Computed values

PtNbS2Se2 (space group P3m1, trigonal)
functional: rev-vdW-DF2
mean density of states in a window of roughly ±0.2 eV centred on E_F: 0.431 states/eV per atom
Voigt–Reuss–Hill shear modulus: 28.72 GPa
isotropic Young's modulus in the Voigt–Reuss–Hill (VRH) scheme: 70.86 GPa
elastic stiffness constant C11: 144.1 GPa
elastic stiffness constant C12: 40.68 GPa
elastic stiffness constant C13: 20.83 GPa

ZrTiN2 (space group C2/m)
functional: r2SCAN meta-GGA
mean density of states in a window of roughly ±0.2 eV centred on E_F: 0.399 states/eV per atom